compound & symmetry & system & functional & remark & result \\
\hline
cubic Sc$_2$CoGa & Fm$\bar{3}$m, #225 & neutral scandium-on-gallium antisite, supercell size: 32 atoms, reference: pure elements & HSE06 & not the ground state; doubtful: it includes the strain energy of another functional's geometry & formation energy 3.56 eV \\
BaHOBr & Pnma & (010) surface, 8.6 Å film & HSEsol+SOC & doubtful: it includes the strain energy of another functional's geometry & surface energy 0.26 J/m² \\
monoclinic Hf$_2$Zr$_4$Nb$_2$CN$_7$ & Cm, #8 & far configuration & HISS & - & density of states within about 0.4 eV of the Fermi level 0.287 states/eV per atom \\
Zr6CuBi2 & P31m & As substituting for Bi, 1 in 6 & PBEsol & - & density of states within about 0.4 eV of the Fermi level 0.848 states/eV per atom \\